First-principles data

* lithium arsenide [#194], temperature: 300: HSE06 hybrid DFT lattice thermal conductivity in its best direction at 300 K by the Boltzmann equation in HSE06 3.42 W/(m K), mean lattice thermal conductivity with one isotope of each element at 300 K by the Boltzmann equation in HSE06 3.40 W/(m K), share of the heat-carrying phonons' scattering that is by four-phonon collisions at 300 K by the Boltzmann equation in HSE06 11.3 %, free path beyond which half of the heat is carried at 300 K by the Boltzmann equation in HSE06 15.7 nm, lattice thermal conductivity along a at 300 K by the Boltzmann equation in HSE06 3.42 W/(m K), lattice thermal conductivity along b at 300 K by the Boltzmann equation in HSE06 3.42 W/(m K)
* strontium dialuminate [#15]: HSE06 hybrid DFT calculated least direct gap 5.59 eV; vs lab value: SrAl4O7 (C2/c): optical gap 5.11 eV (powder, doped with 15% Dy3+, combustion synthesis, UV absorption)
* OZn2Zr4 [#123]: isotropic Eliashberg theory in r²SCAN superconducting temperature by isotropic Eliashberg theory 0.5 K
* Be2Mn [#194]: r2SCAN meta-GGA net moment 0.0 μB/atom